Calculated properties

r²SCAN gives Sc6PdGa5 (space group Cmmm) a reflectance at 450 nm of 50 %, a reflectance at 550 nm of 53 %, a reflectance at 633 nm of 54 % and a reflectance at 650 nm of 54 %.
r²SCAN predicts that La$_2$HfPd$_9$ (space group P4/mmm, no. 123) has a reflectance at 450 nm of 53 %, a reflectance at 550 nm of 57 %, a reflectance at 633 nm of 54 % and a reflectance at 650 nm of 53 %.